Simulation summary

LAK on r²SCAN geometries predicts that an O atom (bonded to 1 In and 2 Ga; 3.89 Å from the defect) at interstitial H (charge +1; as a hydroxyl; nearest metals Ga at 2.5 Å, In at 2.6 Å, In at 2.8 Å, Zn at 2.8 Å and Ga at 2.8 Å) in amorphous InGaZnO4 (remark: such values missed their lab check; a learned potential made the glass) has a C_Q(¹⁷O) of 4.58 MHz.